Computed values

[HSE] wurtzite GaN in #186, O on the N site neighboring Li on the Ga site, charge +1, spin 1, about C1 symmetry, nucleus: Ga with 4 N at 1.92 to 1.95 Å, 1.95 Å from the atom with the most spin (remark: the isotropic part lacks core polarization): isotropic ⁶⁹Ga hyperfine coupling a = -52.0 MHz, axial ⁶⁹Ga hyperfine coupling b (A∥ = a + 2b) = 0.70 MHz